Calculated properties

## ordered NiGe0.5Si0.5 (space group Pmc2_1), -1.5% (001) biaxial strain
LDA results
average DOS within approximately ±0.2 eV of the Fermi level: 0.261 states/eV per atom
energy difference ΔE with respect to the unstrained lattice: 3.731 meV/atom
mean in-plane stress σ_∥ (positive = tensile): -2.938 GPa

## ordered CdS0.5Te0.5 (space group P4/mmm)
PBE results
average DOS within approximately ±0.2 eV of the Fermi level: 0.199 states/eV per atom
average v_F: 5.511 10⁵ m/s

## Cr3Si-type PtNb3
PBE results
average DOS within approximately ±0.2 eV of the Fermi level: 1.212 states/eV per atom

## Fe2AsBr (space group P-6m2), at 15 GPa
r2SCAN results
average DOS within approximately ±0.2 eV of the Fermi level: 0.881 states/eV per atom
average v_F: 1.938 10⁵ m/s
spin polarisation near the Fermi level: -48.42 %
maximum site-projected spin moment: 1.704 μ_B